Simulation summary

Compound  Space group  Method  Remark  Bulk modulus [GPa]  measured
InAl2GaO6  R3  MACE-MPA-0 (machine-learned potential)  -  192  -
Y₂In₃Sc₃N₈  Pm, #6  PET-OMat-S (machine-learned potential)  -  163  -
CdMgGe₂As₄  I4̄, #82  DFT (LDA)  -  62  -
AlGa₂In₂As₅  Cm, #8  PET-OMat-S (machine-learned potential)  -  55  -
Mo₂TaSbN₂  P4mm, #99  PET-OMAD-S (machine-learned potential)  doubtful: the cell is unstable against strain in DFT  230  -
Re₂YGeC  Cmcm, #63  PET-OMat-S (machine-learned potential)  -  190  -
ZnK₄PAs  R3m, #160  DFT (PBEsol)  -  18  -
SnCdSb₂  R3m, #160  PET-OMat-S (machine-learned potential)  -  35  -
ordered WSe₁.₅Te₀.₅  Pmn2₁, #31  PBE+D3(BJ)  -  55  -
AuPd₃Ca₂Si₄  C222, #21  PET-MAD-S 1.6 (machine-learned potential)  -  102  -
Ni₃IrGe₂Si₂  Pm, #6  MACE-MPA-0 (machine-learned potential)  -  153  -
In2TeSe  P4/mmm  DFT (PBE)  -  44  -
MoVTaTiSi₈  Pmm2, #25  PET-MAD-S 1.6 (machine-learned potential)  -  151  -
In2GaPAs2  P3m1  PET-OMat-S (machine-learned potential)  -  53  -
ordered Al₁.₂₅In₀.₇₅O₃  P1, #1  MACE-MPA-0+D3(BJ) (machine-learned potential)  -  203  -
CuAu-ordered GaAs₀.₅P₀.₅  -  GFN1-xTB (tight binding)  -  63  -
SnSi₄C₃Ge₂  I4̄m2, #119  PET-OMat-S (machine-learned potential)  -  114  -
InGaAlAs3  Imm2  PET-MAD-S 1.6 (machine-learned potential)  -  63  -
NiCo₅Pt₂  Immm, #71  EAM (force field)  -  193  -
FeMnGe₄  I422, #97  PET-OMat-S (machine-learned potential)  -  105  -
WGeSi  I4mm, #107  DFT (PBE)  -  195  -
Ga₂Al₂AsPSb₂  Pm, #6  PET-OMat-S (machine-learned potential)  -  55  -
LaBr2Cl  Pm  DFT (PBEsol)  -  33  -
RuRh5  C2/m  PET-OMat-S (machine-learned potential)  -  253  -
Hf12CoAgBi4  P-62m  MACE-MPA-0 (machine-learned potential)  -  112  -
NdLaB₈C₄  I4/mmm, #139  SevenNet-0 (machine-learned potential)  not the ground state; doubtful: it relaxed to a cell whose proportions differ from the given one's by over 8%  203  -
KNa3  Fm-3m  DFT (PBE)  -  7  -
Na2CoRuO4  C2/m  PET-OMat-S (machine-learned potential)  -  94  -
SnAl₂PbO₆  R3, #146  DFT (PBE)  -  147  -
HgCdSSe  P3m1, #156  MACE-MPA-0+D3(BJ) (machine-learned potential)  -  49  -
InCuTe₂  I4̄2d, #122  PBE+D3(BJ)  -  50  bulk modulus 36 GPa (chalcopyrite)
hexagonal diamond (C)  -  GFN1-xTB (tight binding)  -  529  C (diamond, Fd-3m): bulk modulus 460 GPa